First-principles data

| Crystal | Space group | Method | Remark | Formation energy [eV/atom] |
|---|---|---|---|---|
| titanium tritelluride | P2$_1$/m, monoclinic | LDA | - | -0.54 |
| ZrCu4ZnAl2 | P4/mmm | MACE-MPA-0 (machine-learned potential) | - | -0.23 |
| In-Pt-Pd compound InPtPd$_2$ | P4/mmm, tetragonal | SCAN | doubtful: it includes the strain energy of another functional's geometry | -0.47 |
| SrMgO2 | I41/amd | PBEsol+D3(BJ) | - | -2.81 |
| Sr-Pt-Zn compound SrPt$_3$Zn$_2$ | P6/mmm, hexagonal | rMS-RPBEl | doubtful: it includes the strain energy of another functional's geometry | -0.72 |
| Ti-Ni-Ga compound Ti$_2$Ni$_2$Ga | Cmmm, orthorhombic | LDA | doubtful: it includes the strain energy of another functional's geometry | -0.47 |
| Ti4Pt4GeSi3 | I-42m | OFR2 | doubtful: it includes the strain energy of another functional's geometry | -0.99 |
| MgZn$_7$SSe$_7$ | P3m1, trigonal | PET-MAD-S 1.6 (machine-learned potential) | - | -0.95 |
| AlCo3Ge2 | P6/mmm | PBEsol | - | -0.34 |
| Co-Al-Ga compound Co$_3$Al$_2$Ga | P-3m1, trigonal | r2SCAN | - | -0.45 |
| Ge$_4$S$_7$O | P1, triclinic | LDA | doubtful: it includes the strain energy of another functional's geometry | -0.50 |
| ordered Ga$_{0.5}$Sc$_{0.5}$N | C2/m, monoclinic | r²SCAN+SOC | - | -1.12 |
| Ag$_3$SbO$_4$ | P-43n, cubic | MACE-MPA-0 (machine-learned potential) | - | -0.69 |
| TiW2TaSi4 | Pmm2 | vdW-DF2 | - | 0.05 |
| Fr2AuCl5 | P4/mmm | HSE06 | doubtful: it relaxed to a cell whose proportions differ from the given one's by over 8% | -1.22 |
| Pb$_2$CGe | R3m, rhombohedral | PBEsol | - | 1.02 |
| Si4As7N | R3 | PET-OMat-S (machine-learned potential) | - | 0.14 |
| tetragonal Cu2ScGaSe4 | I-42m | MACE-MPA-0+D3(BJ) (machine-learned potential) | - | -0.69 |
| ordered Hg$_{0.125}$Zn$_{0.875}$Se | P3m1, trigonal | PET-MAD-S 1.6 (machine-learned potential) | - | -0.78 |
| GaB$_3$N$_4$ | P-43m, cubic | r²SCAN+D3(BJ) | - | -0.81 |
| Nb$_2$CSb MAX phase | P6$_3$/mmc, hexagonal | AM05 | - | -0.50 |
| NaAuTe | F-43m | optB88-vdW | - | -0.49 |
| indium gallium nitride In$_5$GaN$_6$ | P2/m, monoclinic | LAK | doubtful: it includes the strain energy of another functional's geometry | 0.06 |
| V-Mo-Ti-Cr compound V$_6$Mo$_3$Ti$_2$Cr | Immm, orthorhombic | PET-OMat-S (machine-learned potential) | - | -0.03 |
| strontium magnesium silicide SrMg$_2$Si$_2$ | I4/mmm, tetragonal | SevenNet-l3i5 (machine-learned potential) | - | -0.33 |
| Cu2SiSe3 | Cmc21 | HSE06 | - | -0.42 |
| TiV$_2$SiC$_4$ | Pmm2, orthorhombic | PET-MAD-S 1.6 (machine-learned potential) | - | -0.12 |
| indium sulfide In$_3$S$_2$ | R-3m, rhombohedral | r²SCAN+SOC | - | -0.51 |
| V$_2$CO | R3m, rhombohedral | LDA | - | -1.39 |
| CdInAlSe3Te | P1 | r²SCAN+rVV10+SOC | doubtful: it includes the strain energy of another functional's geometry | -0.74 |
| Ag-Zn-Sn compound AgZnSn | P6$_3$mc, hexagonal | PBEsol | - | 0.13 |
| titanium silver boride TiAgB | Cmcm, orthorhombic | r²SCAN+SOC | - | -0.52 |